DFT results

Eu1 O5 Si1 Zr1 (C2/c, monoclinic) | HSE06 hybrid DFT | calculated lowest direct bandgap 2.21 eV
Al1 Ba1 Fe1 Se4 (P1, triclinic) | r2SCAN+rVV10 | calculated lowest direct bandgap 1.40 eV
triclinic cupric tungstate | DFT (PBEsol) | calculated lowest direct bandgap 0.66 eV
Cl5 Cu1 Rb3 (C2/c, monoclinic) | r2SCAN meta-GGA | calculated lowest direct bandgap 0.69 eV
KPbIF4 (I4mm) | HSE06 hybrid DFT | calculated lowest direct bandgap 3.05 eV
CsCrCl3 (P21/c) | r2SCAN+rVV10 | calculated lowest direct bandgap 1.62 eV
Cl6 Fr2 Na1 Sb1 (P6₃mc, hexagonal) | HSEsol | calculated lowest direct bandgap 4.23 eV | calculated E_g^SOC 3.87 eV | density 4.18 g cm⁻³ | energy relative to competing phases 8 meV atom⁻¹
Ba1 Ca1 O6 Si2 (C2/c, monoclinic) | HSE06 hybrid DFT | calculated lowest direct bandgap 6.67 eV